crystal & space group & system & method & result \\
\hline
C$_{11}$H$_{10}$N$_{2}$O$_{6}$ & P$\bar{1}$, No. 2 & - & r²SCAN+rVV10 shifted to the HSE06 gap & refractive index in the long-wavelength limit 1.76; high-frequency dielectric constant ε$_{∞}$ 3.11; real part of the complex refractive index at 589 nm 1.82; Δn (long-wavelength limit) 0.212; birefringence at 589 nm 0.264; V-number 16 \\
HfCoBN & P4/nmm, No. 129 & - & r2SCAN & D(E$_{F}$) 0.47 per eV per atom \\
La$_{4}$SiTeSe$_{2}$ & P2/m, No. 10 & - & r²SCAN+rVV10 & elastic constant C$_{46}$ 23.3 GPa \\
CsRbAuCl & R3m, No. 160 & - & r²SCAN+rVV10 & effective mass of conduction electrons within the a–b plane 0.50 m₀; electron effective mass along [001] 0.39 m₀ \\
Al$_{3}$Si & Pm$\bar{3}$m, No. 221 & - & r2SCAN & N_3p(E$_{F}$) of Al in states/(eV·Al atom) 0.24; N_3p(E$_{F}$) of Si in states/(eV·Si atom) 0.19 \\
InBr$_{2}$F & Immm, No. 71 & - & r²SCAN+rVV10 & electron effective mass m* 0.33 m₀ \\
Ba2Au6GaSi & Fm-3m & - & r2SCAN & enthalpy of formation -0.53 eV per atom \\
La$_{4}$SnGeO & Cmcm, No. 63 & 119Sn Mössbauer spectrum & r2SCAN & isomer shift at Sn nuclei (CaSnO$_{3}$ or SnO$_{2}$ standard) 1.85 mm/s; electric quadrupole splitting at the tin nucleus -0.36 mm/s; EFG tensor eigenvalue V$_{zz}$ for Sn 4.14 ×10²¹ V/m²; asymmetry parameter η of the Sn EFG tensor 0.56 \\
Na$_{2}$B$_{2}$O$_{4}$(OH)$_{4}$·6H$_{2}$O & P$\bar{1}$, No. 2 & - & r²SCAN+rVV10 & bulk modulus 33 GPa \\
MgCrBO$_{4}$ & Pnma, No. 62 & - & HSE06 & largest unsigned sphere-projected magnetic moment among chromium sites 2.44 Bohr magnetons \\
BaMn(PO$_{4}$)$_{2}$ & C2/m, No. 12 & - & r²SCAN with spin–orbit coupling & MCA constant 0.046 MJ/m³; magnetic anisotropy energy (MAE) 0.045 meV per magnetic atom \\
CuAgIn$_{4}$ & I4/mcm, No. 140 & - & r2SCAN & ρλ along the worst axis 13.5 ×10⁻¹⁶ Ω m² \\
SrBiO(AsO$_{4}$) & P$\bar{1}$, No. 2 & - & r2SCAN & elastic constant C$_{11}$ 73.5 GPa; elastic constant C$_{12}$ 21.5 GPa; elastic constant C$_{13}$ 24.1 GPa; elastic constant C$_{22}$ 99.7 GPa; elastic constant C$_{23}$ 18.1 GPa; elastic constant C$_{33}$ 107 GPa \\
C$_{24}$H$_{24}$N$_{2}$O$_{8}$ & P$\bar{1}$, No. 2 & - & r²SCAN+rVV10 & elastic constant C$_{45}$ -1.3 GPa; elastic constant C$_{46}$ -0.8 GPa; elastic constant C$_{56}$ -0.4 GPa \\
CrCo2InC & P4/mmm & - & r2SCAN & average interband contribution to Im(ε) in the 800–2500 nm range 20 \\
YPS$_{4}$ & P$\bar{1}$, No. 2 & - & r²SCAN+rVV10 shifted to the HSE06 gap & refractive index in the long-wavelength limit 2.29; high-frequency dielectric constant ε$_{∞}$ 5.24; real part of the complex refractive index at 589 nm 2.39; Δn (long-wavelength limit) 0.149; birefringence at 589 nm 0.172; V-number 18 \\